According to HSE06+BSE, BiCaIO<sub>2</sub> in I4mm has a reflectance at 589 nm of 19.65 % and a refractive index at 589 nm of 2.592.

At the HSE06+BSE level, the potassium sodium lithium selenide KNaLi<sub>2</sub>Se<sub>2</sub> in P4mm shows a reflectance at 589 nm of 17.68 % and a refractive index at 589 nm of 2.451.

According to HSE06+BSE, silver metaniobate in P4mm has a reflectance at 589 nm of 19.67 % and a refractive index at 589 nm of 2.594.

At the r²SCAN level, potassium peroxodicarbonate in R-3c shows a reflectance at 589 nm of 41.75 %, a refractive index at 589 nm of 0.360, an extinction coefficient at 589 nm of 0.790, a refractive index at 193 nm of 1.434 and an extinction coefficient at 193 nm of 0.001. When KCO3 (P21/c) is measured, the refractive index is 1.436 (single crystal, middle principal value, immersion).

At the GGA-PBEsol level, Na<sub>2</sub>OPbTe in P4/mmm (lattice fixed to that of Na<sub>2</sub>CdOTe) shows a reflectance at 589 nm of 37.66 %, an extinction coefficient at 589 nm of 1.552 and a refractive index at 193 nm of 1.602.

According to GGA-PBEsol, CLiO<sub>3</sub> in R-3c has a reflectance at 589 nm of 16.24 %, a refractive index at 589 nm of 2.038, an extinction coefficient at 589 nm of 0.709, a refractive index at 193 nm of 1.841 and an extinction coefficient at 193 nm of 0.023.

At the HSE level, Be<sub>4</sub>O<sub>3</sub>Te in Amm2 shows a reflectance at 589 nm of 16.44 %, a refractive index at 589 nm of 2.341, an extinction coefficient at 589 nm of 0.209, a refractive index at 193 nm of 2.562 and an extinction coefficient at 193 nm of 1.190.

At the OFR2 level, intermetallic PtAl in P4/nmm shows a reflectance at 589 nm of 55.92 %, a refractive index at 589 nm of 1.808, an extinction coefficient at 589 nm of 2.919, a refractive index at 193 nm of 1.924 and an extinction coefficient at 193 nm of 1.852.